Calculated properties

[HSE06] Zr₆PdSe₂, slab cut parallel to the (101̄0) plane, film thickness ~13 Å, plane indexed on the ordered lattice, Sn replacing the outermost Zr atoms (remark: doubtful): WF = 4.37 eV
[HSE06] Ir₃Zn in No. 139, (100) surface plane, 9.6 Å thick: WF = 5.36 eV
[PBEsol] Ca₂Mg₄Zn, slab cut parallel to the (0001) plane, film thickness ~15 Å, plane indexed on the ordered lattice, Li replacing the outermost Mg atoms: WF = 3.41 eV
[PBEsol] Hf3P in I-4, (100) surface, 10.6 Å film: WF = 3.55 eV
[r2SCAN] Ta₄WC₅, slab cut parallel to the (100) plane, ~14 Å slab cut parallel to {211} of the cubic parent structure, with Hf occupying the outermost Ta sites: WF = 3.70 eV
[PBEsol] TaNi5 in Cmmm, (100) surface, 5.4 Å film: WF = 4.74 eV
[optB88-vdW] CaYAuSn in No. 216, (110) surface plane, 10.3 Å thick: WF = 3.62 eV
[r2SCAN] Fe₆Ge₂P in No. 189, (101̄0) surface plane, 21.8 Å thick: WF = 4.56 eV
[r2SCAN] RuRh₄Pt₄, slab cut parallel to the (100) plane, film thickness ~8 Å, plane indexed on the ordered lattice, Co replacing the outermost Pt atoms (remark: doubtful): WF = 4.53 eV
[HSE06] BaHg2 in Imma, (110) surface, 8.6 Å film: WF = 2.78 eV
[PBEsol] Ti3CuZn2 in P4/mmm, (110) surface, 3.9 Å film: WF = 3.89 eV
[LDA] Pt3GeBi5, (10-10) film, about 11 Å thick (on the ordered crystal's own axes), with Sb for the outermost Bi: WF = 4.77 eV
[r2SCAN+SOC] La₂Ru₂Ga₂C in No. 12, (100) surface plane, 12.9 Å thick: WF = 3.64 eV
[PBEsol] V₂SnO₆ in No. 162, (112̄0) surface plane, 9.7 Å thick: WF = 5.45 eV
[r2SCAN] Al₈Si in No. 139, (101) surface plane, 14.4 Å thick: WF = 4.22 eV
[r2SCAN+D3(BJ)-ATM+SOC] V5Ge in Cmmm, (100) surface, 4.1 Å film: WF = 4.62 eV
[r2SCAN] Co₂Ag₂Cu in No. 12, (001) surface plane, 16.6 Å thick: WF = 4.18 eV
[PBEsol] MgScHf, slab cut parallel to the (100) plane, about 8 Å thick, with silver in place of the outermost magnesium: WF = 3.49 eV
[vdW-DF-C09] RuIr₂Si₂ in No. 164, (0001) surface plane, 10.2 Å thick: WF = 4.62 eV
[r2SCAN] ZrBi in No. 129, (100) surface plane, 11.9 Å thick: WF = 4.01 eV
[HSE06] ZrRuNiIn in F-43m, (110) surface, 4.5 Å film: WF = 4.03 eV
[PBEsol] Sc₆SiS₅ in No. 12, (010) surface plane, 5.5 Å thick: WF = 2.96 eV
[HSE06] Ta₂Pd₄Au₃ in No. 12, (001) surface plane, 16.3 Å thick: WF = 4.79 eV
[HSE06] SrPtZn in No. 129, (100) surface plane, 10.8 Å thick: WF = 2.94 eV